{"formula": "alpha-AlH3 (11-20) surface", "case": "4.5 Å film", "xc": "PBE+D3", "E_vac − E_CBM [eV]": 3.38}
{"formula": "β-Sn3N4 (0001) surface", "sg": "P6_3/m, hexagonal", "case": "3.4 Å film", "xc": "GGA-PBEsol", "E_vac − E_CBM [eV]": 4.95}
{"formula": "Ge2BiSbTe5 (010) surface", "sg": "Cm, monoclinic", "case": "9.3 Å film", "xc": "HSE06@PBE", "remark": "doubtful: differences from other cells or methods may come from unequal k-meshes, smearings or other settings", "E_vac − E_CBM [eV]": 4.48}
{"formula": "GaAlO3", "case": "slab cut parallel to the (0001) plane, about 9 Å thick, with Bi for the outermost Ga", "xc": "GGA-PBE", "E_vac − E_CBM [eV]": 1.11}
{"formula": "CuPt-ordered In0.5Al0.5P (11-20) surface", "sg": "R3m, rhombohedral", "case": "8.0 Å film", "xc": "HSE03", "E_vac − E_CBM [eV]": 3.93}
{"formula": "GaAlP2", "sg": "P3m1", "case": "(11-20) surface, 5.8 Å film", "xc": "optB88-vdW", "E_vac − E_CBM [eV]": 4.58}
{"formula": "GaAlAsSb (11-20) surface", "sg": "R3m, rhombohedral", "case": "4.1 Å film", "xc": "LDA", "E_vac − E_CBM [eV]": 3.95}
{"formula": "GaInO3", "sg": "R-3", "case": "(10-11) surface, 8.6 Å film", "xc": "r2SCAN+D3(BJ)", "E_vac − E_CBM [eV]": 4.81}